DFT results

Within LAK on r2SCAN geometries, an In atom (bonded to 6 O at 2.01 to 2.48 Å) in glassy In₂O₃ (defect-free, melt-quenched sample 1) (remark: such values missed their lab check, which had only other elements; a learned potential made the glass) is found to have a ¹¹⁵In quadrupolar coupling constant C_Q of -257 MHz.
A Ga atom (neighbours O at 1.86, 1.89 and 1.89 Å; nearest metal Ga at 2.86 Å; 1.94 Å from the defect) with the most spin in its sphere at an O vacancy holding one H (charge 0; as H on metal; the missing O was bonded to 3 Ga; nearest metals Ga at 1.9 Å, Ga at 1.9 Å, Ga at 2.0 Å, Ga at 3.1 Å and Ga at 3.6 Å) in amorphous InGaO_x (In/Ga = 1/5) was studied in HSE06 on r2SCAN geometries (remark: a learned potential made the glass; this form is never the stable one in HSE06), where its s contribution to the local spin moment in the PAW sphere equals 0.202 electrons, its spin-up minus spin-down p occupancy of the atom's PAW sphere equals 0.151 electrons and its d-orbital spin population in the atom's PAW sphere equals 0.000 electrons.
Within r2SCAN-D4/SMD//B3LYP-D4, aqueous Si-N bond scission in Si(NHSiH₃)F₂-NHSiH₃ (a cluster representing silicon nitride) by HF in the presence of H₃O⁺ (with 3 extra water molecules treated explicitly, 1 mol L⁻¹ preassembled etchant, via an associative pathway) (remark: this method missed its lab check; ωB97M-V's Si-N barriers are far below those from measured etch rates) is found to have a ΔG‡ at 25 °C (maximum rise in G from the reactants or any prior minimum) of 48.5 kJ mol⁻¹ and a lg(k/s⁻¹) per bond from Eyring theory at 25 °C and c(preassociated etchant) = 1 mol/L of 4.3.
Within rev-vdW-DF2//r2SCAN+rVV10, the reaction O-H* + Hf(NMe2)4 → O-Hf(NMe2)3* + HNMe2 (first ligand exchange) on OH/H-terminated AlN(10-10), with one OH per surface Al and one H per surface N (surface cell area 0.93 nm²) (remark: r2SCAN+rVV10 missed its lab check on barriers; no saddle was found; the barrier from the intact adsorbed state is unknown) is found to have an effective energy barrier including the desorption step (largest climb from any state to any later state) of 1.03 eV.
Within HSE06 on r2SCAN geometries, Fe substituting for Cd at an intrinsic stacking fault (ISF) on (111) in cadmium telluride (CdTe) (space group F-43m, #216) (defect charge of +1) (remark: not checked against measurements) is found to have a dopant segregation energy at the site closest to the fault plane, taken from the side of the polar fault with the lower dopant energy, negative values meaning segregation is favored of 0.005 eV and a dopant segregation energy at the most favorable site near the fault, taken from the side of the polar fault with the lower dopant energy, negative values meaning segregation is favored of 0.002 eV.
Within harmonic transition-state theory on r2SCAN+rVV10//rev-vdW-DF2, the reaction CH3CH(CH3)CH3* → CH3C(CH3)CH3* + H* on Ru(10-15) (remark: the same calculation in rev-vdW-DF2 missed its lab check on barriers) is found to have a 200 °C forward rate constant, log10(k/s⁻¹) of 9.3, a 300 °C forward rate constant, log10(k/s⁻¹) of 9.9, a 400 °C forward rate constant, log10(k/s⁻¹) of 10.3, a log10 of the reverse rate constant in s⁻¹ at 300 °C, per site at unit coverages of 6.0 and a log10 γ at 300 °C, γ = reaction probability per gas-surface collision of 0.0.
Within one-shot HSE06 on r2SCAN+rVV10 orbitals and geometries, a self-supporting (001)-cut sheet of tetragonal anatase (I41/amd) TiO₂ made up of 6 layers of cations (equilibrium in-plane lattice, per-area values based on the as-cut area, adsorbate-free) (remark: not checked against measurements; the k-mesh can miss a band edge) is found to have an ionization energy averaged over both surfaces of 8.30 eV.
Within LC-ωPBE-D3(BJ)/SMD//B3LYP-D4, the aqueous cleavage of the Si-Si bond of SiH2(OH)-Si(SiH3)3 (a cluster model of silicon) by HF (3 further explicit waters, etchant at 1 mol/L, associative path) (remark: this method missed its lab check) is found to have a ΔG‡ at 25 °C (maximum rise in G from the reactants or any prior minimum) of 68.9 kJ mol⁻¹ and a decadic logarithm of the Eyring–Polanyi rate per bond in s⁻¹ at 25 °C with etchant at 1 mol dm⁻³ of 0.7.
Within RPBE//rev-vdW-DF2, the reaction Rh(acac)3* → Rh(acac)2* + acac* on Si-terminated MnP-type RhSi(011) (axes b < a < c) (acac: acetylacetonate) (remark: this method puts whole depositions too far uphill) is found to have a reaction energy at infinite separation of the adsorbed species of -2.66 eV.
Within r2SCAN+rVV10, (cyclopentadienyl)tris(dimethylamido)hafnium adsorbed on a full inhibitor layer of isopropanol (bound by iPrOH + OH* → C3H7O* + H2O; 5.0 per nm²) on amorphous HfO₂ with 6.7 OH/nm² (1.19 nm² surface unit cell) (remark: one patch of a glass that a learned potential made) is found to have a shortest H···H distance between the molecule and an inhibitor of 2.25 Å, a z(Hf, precursor) − z(top heavy atom, undisturbed layer) of 2.1 Å and an adsorbate net charge from Bader analysis of 0.01 e.
Interstitial Re in diamond cubic Si (space group Fd-3m) (charge -1, spin 1, about Td symmetry, nucleus: Si with 4 Si at 2.31 to 2.39 Å and 1 Re at 2.46 Å, 2.46 Å from the atom with the most spin, mean of 4 alike) was studied in r2SCAN on HSE06 geometries (remark: sensitive to the k-mesh), where its spin-up minus spin-down electron count in the atom's Voronoi cell equals 0.159 electrons.
Within scalar-relativistic CCSD(T), an isolated pair of neutral Cu and Ir atoms (lowest electronic state found, spin-unrestricted) (remark: unlike r2SCAN's) is found to have a number of spin-up minus spin-down electrons with the atoms 1.6 Å apart of 0.00.
a pair of neutral C and Fe atoms in vacuum (lowest state found, referenced to the free atoms) was studied in scalar-relativistic Hartree-Fock (remark: not checked against measurements), where its V(r = 0.1 Å) equals 11123.0 eV, its V(r = 0.125 Å) equals 7758.6 eV, its V(r = 0.15 Å) equals 5658.7 eV, its V(r = 0.2 Å) equals 3244.6 eV, its V(r = 0.25 Å) equals 1997.1 eV and its V(r = 0.3 Å) equals 1306.8 eV.
Within TASK on r2SCAN geometries, 1.0×10²¹ cm⁻³ Sb-doped SiC (polytype 4H, P63mc, C-site dopant fraction 2.08%) (neutral impurity under periodic boundary conditions, hexagonal-layer site surrounded by 4 Si, site-symmetry group 3m, cell held at the undoped r2SCAN lattice, without spin-orbit coupling) (remark: not checked against measurements; another form is close in energy, and other methods may prefer it) is found to have a mean energy of the Sb p level in the valence band (above the valence band edge) of -0.28 eV, a bottom of the Sb p level in the valence band (above the valence band edge) of -0.53 eV, a top of the Sb p level in the valence band (above the valence band edge) of -0.04 eV, a filling of the Sb p level in the valence band of 100 % and a share on Sb of the Sb p level in the valence band of 29 %.
Within r2SCAN+rVV10, a full inhibitor layer of acetylacetone (enol) (bound by Hacac → C5H7O2* + ½ H2) on bare copper(111) (grafting density 2.7 molecules/nm², 1.48 nm² simulation cell) (remark: this method missed its lab check on layers' densities and losses) is found to have a reaction energy per molecule, averaged over the layer of -0.71 eV and an energy change on re-adsorption of the most loosely bound inhibitor molecule of -0.62 eV.
Within r2SCAN+rVV10, the reaction SiMe3(NMe2) → SiMe3* + NMe2* (SiMe3(NMe2) = (dimethylamino)trimethylsilane) on amorphous Ta2O5 with 4.7 OH per nm² (1.27 nm² cell) (remark: one patch of a glass that a learned potential made; the slab has a lower form) is found to have a d(Si–O) of the new bond in the product of 1.72 Å and a d(N–Ta) of the new bond in the product of 1.98 Å.
chlorine transfer from adsorbed SiH₃Cl to the Si-terminated (10-11) surface of hexagonal MoSi₂ to form adsorbed SiH₃ was studied in rev-vdW-DF2 (remark: not checked against measurements), where its reaction energy at infinite separation of the adsorbed species equals -1.02 eV.
Te diffusion along the Σ5 (210)[001] symmetric tilt grain boundary in fcc Ag was studied in DFT-r2SCAN (remark: this method missed its lab check; may depend on the cell's width), where its total activation energy for diffusion along [001] equals 0.66 eV, its change in diffusion activation energy from bulk to boundary (direction of lowest activation energy) equals -0.53 eV and its activation energy in the easiest direction minus the bulk value, plus the segregation energy equals -1.15 eV.
the O penetration TS at TaSi₂(10-12) (Si-terminated) (4.9 O/nm² (5/cell), weakest-bound adatom, surface ↔ subsurface (≤ 2.15 Å deep), most stable site of each, rest on the surface) was studied in rev-vdW-DF2 (remark: the saddle leads to a state with a displaced host atom), where its vibrational wavenumber of O in the frozen host (lower of two modes normal to the path) equals 289 1/cm and its wavenumber ν̃ of the higher of two localised O modes across the path in a static lattice equals 595 1/cm.
Within transition-state theory on optB88-vdW//r2SCAN+rVV10 (no better than guessing on published processes), the initial uptake of (2,4-dimethylpentadienyl)(ethylcyclopentadienyl)ruthenium after the inhibitor acetylacetone (enol) (100 Pa; a full layer wherever it stays) on clean Ru(0001) vs. methylated amorphous SiO₂ as a proxy for SiOCH, with Si-CH₃ and OH densities of 2.8 and 1.4 nm⁻² (precursor partial pressure 10 Pa) (remark: r2SCAN+rVV10 missed its lab check on sticking probabilities; first steps on ideal surfaces, not a film's selectivity; one patch of a glass that a learned potential made; the slab may have a lower form; this approach missed its lab check on selectivity; uptake on Ru(0001) may be too high; uptake on SiOCH may be too low) is found to have a log10 of the uptake rate ratio of Ru(0001) to SiOCH at 250 °C of -1.1 and a log10 of the uptake rate ratio of Ru(0001) to SiOCH at 350 °C of -1.3.
Within RPBE//rev-vdW-DF2, the loss of one I atom from adsorbed AlH₂I to the Al/Rh-terminated RhAl(110) surface, leaving AlH₂* and I* (remark: the barrier may be far too high, as the path may not begin at the reactant's lowest pose; the saddle is mainly another motion than the bond's breaking) is found to have an Ea,app (from the gas-phase reactant) of -1.94 eV.
the aqueous conversion of H₃PO₄ and Ga(OH)₂(NH₂)(H₂O) into NH₃ and P(O)(OH)₂(OGa(OH)₂(H₂O)) (1 mol dm⁻³ in pure water, undissociated forms, no explicit solvent) was studied in ωB97M-V/SMD//B3LYP-D4 (remark: checked against only a few measurements), where its free-energy change ΔG from reactants to products at 25 °C equals 3.7 kJ mol⁻¹ and its electronic energy difference ΔEel (products minus reactants) equals -7.2 kJ mol⁻¹.
Within B2GP-PLYP-D3(BJ)//ωB97X-D3(BJ), the gas-phase ion-pair formation e⁻ + MnCpF → MnF⁺ + Cp⁻ + e⁻ (remark: not checked against measurements) is found to have a thermodynamic threshold (T = 0 K) of 9.46 eV.
Within CCSD(T)//ωB97X-D3(BJ), the gas-phase dissociative ionization e⁻ + ZnMe → Zn + CH3⁺ + 2 e⁻ (remark: not checked against measurements) is found to have a thermodynamic threshold (T = 0 K) of 10.47 eV.
An inhibitor layer of ethanethiol (bound by EtSH → C2H5S* + ½ H2) on bare molybdenum(110) (1.54 nm² surface unit cell) was studied in r2SCAN+rVV10 (remark: this method missed its lab check on layers' densities and losses), where its reaction energy per additional molecule on increasing the coverage from 0 to 0.7 nm⁻² equals -2.87 eV, its reaction energy per additional molecule on increasing the coverage from 0.7 to 1.3 nm⁻² equals -2.81 eV, its reaction energy per additional molecule on increasing the coverage from 1.3 to 2.6 nm⁻² equals -2.77 eV, its reaction energy per additional molecule on increasing the coverage from 2.6 to 3.3 nm⁻² equals -2.63 eV, its reaction energy per additional molecule on increasing the coverage from 3.3 to 4.6 nm⁻² equals -2.54 eV and its reaction energy per additional molecule on increasing the coverage from 4.6 to 5.2 nm⁻² equals -2.11 eV.
Co replacing Al in CuAl (space group C2/m, #12) (4i Wyckoff site of Al, closest atom Cu at a distance of 2.43 Å, unit cell with β = 125°) was studied in DFT-r2SCAN (remark: not checked against measurements), where its defect formation energy relative to the lowest-energy Co site at the Cu-rich limit where a native defect becomes spontaneous equals 1.24 eV, its defect formation energy relative to the lowest-energy Co site at the Al-rich limit where a native defect becomes spontaneous equals 2.15 eV and its formation energy above that of the most favorable Co site, for chemical potentials at the middle of their allowed range equals 1.69 eV.
An O atom (bonded to 1 In and 2 Ga; 2.62 Å from the defect) at an O vacancy holding one H (charge -1; as H on metal; the missing O was bonded to 1 In, 1 Ga and 2 Zn; nearest metals Ga at 2.0 Å, In at 2.1 Å, Zn at 2.3 Å, Zn at 2.4 Å and In at 3.6 Å) in glassy InGaZnO₄ was studied in LAK on r2SCAN geometries (remark: such values missed their lab check; a learned potential made the glass; it may ionize in a larger cell; metals trap two of the electrons, and in HSE06 such forms are almost never as stable as charge +1), where its ¹⁷O quadrupolar coupling constant C_Q equals 5.00 MHz.
An Al interstitial in sinoite (disilicon dinitride oxide) was studied in DD-RSH-CAM (remark: the guest may have taken a host atom's site), where its r_min(Al–O), charge state q = 0 equals 1.71 Å and its r_min(Al–O), charge state q = -1 equals 1.72 Å.
gaseous SH(NEtMe)⁻ (doublet, in loosely held pieces, anion of: (ethylmethylamido)hydridosulfur) was studied in ωB97X-D3(BJ), where its net Hirshfeld charge on the S atom equals -0.76 e and its Hirshfeld spin population on the S atom equals 0.02.
Within PBEsol ΔSCF on r2SCAN+rVV10 geometries, a surface O atom (bonded to 4 Ga; 1.7 Å below the surface's top heavy atom; one of 4 alike) of beta-Ga₂O₃ (010) (clean surface) (remark: its lab check passed, but had no case like this; the surface is metastable, as it has a lower form) is found to have an O 1s XPS binding energy on the vacuum scale with single-line experimental calibration of 536.61 eV and a ΔEB(O 1s) relative to the substrate line of 0.18 eV.
Within rev-vdW-DF2 on r2SCAN+rVV10 geometries, one Ar atom in amorphous SiO2 of ordinary density, built by bond switching (at one cell's lowest site, centred 3.12 Å from the nearest atom of the undisturbed glass, closest contact Ar to O 3.16 Å) (remark: not checked against measurements; the glass is a bond-switching model) is found to have a dissolution energy (referenced to the free gas, negative if favorable) of -0.21 eV.
The reaction Hf(NMe2)4 → C8H23HfN4* + H* (by C-H scission; Hf(NMe2)4 = tetrakis(dimethylamido)hafnium) at a full inhibitor layer of aniline (bound by aniline → C6H6N* + ½ H2; 2.0 per nm²), less one molecule per cell, on bare cobalt(0001) (1.47 nm² surface unit cell) was studied in rev-vdW-DF2//r2SCAN+rVV10 (remark: not checked against measurements), where its transition-state energy referenced to the reactants at infinite separation equals -0.45 eV and its activation energy from the adsorbed state equals 0.60 eV.